First-principles data

W3MoS8, ultrathin sheet, -2% uniaxial strain in its plane, at right angles to a shortest lattice vector by GGA-PBEsol => VBM depth below vacuum 5.76 eV
molybdenum disulfide, ultrathin sheet by GGA-PBEsol => VBM depth below vacuum 5.94 eV
gallium selenide, ultrathin sheet, +2.25% biaxial strain in its plane by vdW-DF2 => VBM depth below vacuum 5.93 eV
germanium selenide, ultrathin sheet, +1.6% uniaxial strain along a shortest lattice vector by GGA-PBEsol => VBM depth below vacuum 4.41 eV
bismuth telluride, ultrathin sheet by MS2 => VBM depth below vacuum 5.48 eV
InGaTe2, ultrathin sheet by HSE06@PBE (remark: doubtful) => VBM depth below vacuum 5.63 eV
WSeTe, ultrathin sheet, +1.6% biaxial strain in its plane by HSE06@PBE (remark: doubtful) => VBM depth below vacuum 5.50 eV
SbAlSe2Te, ultrathin sheet by GGA-PBE (remark: doubtful) => VBM depth below vacuum 5.02 eV
In2TeSe, ultrathin sheet, -1% biaxial strain in its plane by GGA-PBEsol => VBM depth below vacuum 5.22 eV
Pb3BiSb5Te12, sheet by GGA-PBEsol => VBM depth below vacuum 5.12 eV
CaSn3O4, sheet, on the lattice of PbSn3O4 by vdW-DF-cx (remark: doubtful) => VBM depth below vacuum 5.02 eV
molybdenum trioxide, ultrathin sheet by GGA-PBEsol => VBM depth below vacuum 8.47 eV
PbFI, ultrathin sheet, +1.5% biaxial strain in its plane by r²SCAN => VBM depth below vacuum 6.95 eV
CdBr2, sheet by HSE => VBM depth below vacuum 8.01 eV
ZnGeBr6, sheet by GGA-PBE => VBM depth below vacuum 6.99 eV
ZrSn3S8, ultrathin sheet by WC => VBM depth below vacuum 6.62 eV
LaOBiS2, ultrathin sheet, -0.8% biaxial strain in its plane by revPBE+D3(BJ) => VBM depth below vacuum 5.11 eV
Hf2TeSeS2, ultrathin sheet, +1.5% biaxial strain in its plane by r²SCAN => VBM depth below vacuum 5.97 eV
Tl2Ga2S3Te, ultrathin sheet by GGA-PBE (remark: doubtful) => VBM depth below vacuum 5.43 eV
SnZrSSe3, ultrathin sheet by r²SCAN => VBM depth below vacuum 6.26 eV
V2MoReSeS7, ultrathin sheet by GGA-PBEsol (remark: doubtful) => VBM depth below vacuum 5.48 eV
WMoO6, ultrathin sheet, +0.75% biaxial strain in its plane by HSE03 (remark: doubtful) => VBM depth below vacuum 9.18 eV
In6Te3SeS2, ultrathin sheet by HSE06@PBE (remark: doubtful) => VBM depth below vacuum 5.98 eV
Sn2SO, sheet by SCAN (remark: doubtful) => VBM depth below vacuum 5.30 eV